Task: estimate the DFT (PBEsol) result for Ba2RhNbO6 in Fm-3m.
Answer: V/N 13.0 Å³/atom

Task: estimate the SCAN+rVV10 result for PbSn4S5 in R-3m.
Answer: V/N 24.6 Å³/atom

Task: estimate the HSE06 hybrid DFT result for Mg2ScAl in P4/mmm.
Answer: V/N 20.6 Å³/atom

Task: estimate the DFT (PBEsol) result for ordered Sc0.5In0.5N in R-3m (under 10 GPa pressure).
Answer: V/N 11.3 Å³/atom